r2SCAN+rVV10 run on bare TiN(100), C atom (in C4H10AlO; bonded to 3 H and C; one of 2 alike) of the adsorbed product of the step AlMe2(OiPr) → AlMe(OiPr)* + Me*, coverage 0.86 per nm² (remark: the program warned about the relaxation's electronic state; the product may have lower forms) finished: bond length C-H = 1.09 Å, bond length C-C = 1.52 Å, height above the adsorbate-free surface's top heavy atom = 4.3 Å
ωB97M-V/SMD//B3LYP-D4 run on intermediate (IM) on the aqueous-phase pathway for Al–N bond breaking by H₃PO₄ in the AlCl₂(H₂O)-NHAl(OH)₂(H₂O) cluster model of AlN, 3 further explicit waters, etchant at 1 mol/L, a path on which the metal first binds the new group; at this point: with the bond whole and a new group other than water on the metal finished: Al-N Wiberg bond order (bond to the leaving group) = 0.41, intrinsic atomic orbital charge on the central Al = 1.18 e, intrinsic atomic orbital charge on the leaving N = -1.04 e
RPBE ΔSCF on r2SCAN+rVV10 geometries run on pristine rhodium (111) substrate, P atom (bonded to 3 Cl, and to Rh of the surface) of intact adsorbed PCl3, surface concentration Γ = 1.01 nm⁻² (remark: not checked against measurements; at best metastable, as a reacted form is lower) finished: core-level P 2p3/2 binding-energy shift (relative to P bonded to 3 Cl in gaseous PCl3, after adding the adsorbate-free surface's work function) = -2.82 eV
PBEsol ΔSCF on r2SCAN+rVV10 geometries run on bare wurtzite ZnO(10-10), C atom (in C9H21O3Ti; bonded to 3 H and C; C-C 1.51 Å; one of 4 alike) of the adsorbed product of the step Ti(OiPr)4 → Ti(OiPr)3* + OiPr*, coverage 0.75 per nm² (remark: its lab check passed, but had no case like this; the product may have lower forms) finished: core-level C 1s binding energy (from the vacuum level of the adsorbate-free surface, calibrated to one measured line) = 289.91 eV